{"compound": "(V_O + N) near the interface of monolayer MoS₂ with an overlying amorphous HfO₂ film", "system": "distance from interface 1 into the amorphous HfO₂: 1.1 Å", "method": "HSE06+D3(BJ)", "remark": "one site in one model; the defect moves or rebonds away from this site; a lower structure may be missing; not checked against measurements", "passivation reaction energy (negative = exothermic) with N₂ molecules as the reservoir, EF at mid-gap of monolayer MoS₂ [eV]": 2.57, "passivation reaction energy (negative if exothermic) from NH3, releasing 3/2 H2 (Fermi level at mid-gap of monolayer MoS2) [eV]": 3.69}
{"compound": "an O vacancy with added N near the interface of orthorhombic HfO2(100) on amorphous SiO2", "system": "0.3 Å into the orthorhombic HfO2 from interface 1", "method": "HSE", "remark": "one site in one model; not checked against measurements", "passivation energy E_pass (N₂-molecule reference, negative = exothermic) at midgap Fermi level of orthorhombic HfO₂ [eV]": 0.49, "passivation reaction energy (negative if exothermic) from NH3, releasing 3/2 H2 (Fermi level at mid-gap of orthorhombic HfO2) [eV]": 1.60}
{"compound": "V_O + N near the Al₂O₃/Al₀.₂₅Ga₀.₇₅N(0001) interface", "system": "Al₂O₃/Al₀.₂₅Ga₀.₇₅N interface #1 (Ga-polar, (0001)), 0.8 Å on the amorphous Al₂O₃ side", "method": "HSE", "remark": "one site in one model; a nearby site is lower; a lower state of another sort isn't counted; a lower structure may be missing; not checked against measurements", "energy of reaction for passivation, with the atomic chemical potential fixed by N₂ molecules and EF at the centre of the Al₀.₂₅Ga₀.₇₅N band gap (negative if energy is released) [eV]": 0.86, "NH₃-based passivation reaction energy with 3/2 H₂ by-product (negative if exothermic), Fermi energy at mid-gap of Al₀.₂₅Ga₀.₇₅N [eV]": 1.97}